Calculated properties

At the PBEsol+DMFT at 600 K, paramagnetic level, trirutile FeTa$_{2}$O$_{6}$ shows a maximum instantaneous local moment along a single axis (DMFT) of 3.87 μB, a largest long-time local moment (z component, paramagnetic DMFT) of 3.8 μB and a PM-phase electronic gap within DMFT of 1.8 eV.

At the PBEsol+DMFT at 600 K, paramagnetic level, double perovskite Ca$_{2}$NiWO$_{6}$ shows a maximum instantaneous local moment along a single axis (DMFT) of 1.90 μB, a largest long-time local moment (z component, paramagnetic DMFT) of 1.9 μB and a PM-phase electronic gap within DMFT of 3.1 eV.

At the PBEsol+DMFT at 600 K, paramagnetic level, orthorhombic Rb$_{2}$CuCoF$_{6}$ (rubidium copper cobalt fluoride) (No. 65) shows a maximum instantaneous local moment along a single axis (DMFT) of 2.94 μB, a largest long-time local moment (z component, paramagnetic DMFT) of 2.9 μB and a PM-phase electronic gap within DMFT of 4.9 eV.

At the PBEsol+DMFT at 600 K, paramagnetic level, monoclinic Pb$_{2}$Mn$_{3}$(HPO$_{4}$)$_{2}$(PO$_{4}$)$_{2}$ (No. 14) shows a maximum instantaneous local moment along a single axis (DMFT) of 4.88 μB, a largest long-time local moment (z component, paramagnetic DMFT) of 4.9 μB and a PM-phase electronic gap within DMFT of 4.5 eV.

At the PBEsol+DMFT at 600 K, paramagnetic level, monoclinic SrAg$_{2}$MnV$_{2}$O$_{8}$ (No. 15) shows a maximum instantaneous local moment along a single axis (DMFT) of 4.79 μB, a largest long-time local moment (z component, paramagnetic DMFT) of 4.8 μB and a PM-phase electronic gap within DMFT of 1.9 eV.

At the PBEsol+DMFT at 600 K, paramagnetic level, trigonal BaCoO$_{2}$ (barium cobalt oxide) (No. 152) shows a maximum instantaneous local moment along a single axis (DMFT) of 2.85 μB, a largest long-time local moment (z component, paramagnetic DMFT) of 2.8 μB and a PM-phase electronic gap within DMFT of 2.6 eV.

According to PBEsol+DMFT at 600 K, paramagnetic, MgMn2O4 (I41/amd) has a maximum instantaneous local moment along a single axis (DMFT) of 3.98 μB, a largest long-time local moment (z component, paramagnetic DMFT) of 3.9 μB and a PM-phase electronic gap within DMFT of 2.3 eV.